Computed values

According to r2SCAN, N bound to a monovacancy in Ta (space group Im$\bar{3}$m) (equilibrium vacancies, 1 bar N$_{2}$, compound formation excluded) (remark: not checked against measurements) has a base-10 logarithm of the solid solubility of nitrogen at 800 °C in atoms per matrix atom of -2.2.
At the r2SCAN+rVV10 on rescaled r2SCAN geometries level, an interstitial N atom in Ta$_{2}$C (space group P$\bar{3}$m1) (1 bar N$_{2}$ atmosphere, in the absence of compound formation) (remark: not checked against measurements; beyond the dilute limit, so only a formal value) shows a base-10 logarithm of the solid solubility of nitrogen at 100 °C in atoms per matrix atom of 12.9, a base-10 logarithm of the solid solubility of nitrogen at 400 °C in atoms per matrix atom of 4.9 and a base-10 logarithm of the solid solubility of nitrogen at 800 °C in atoms per matrix atom of 1.2.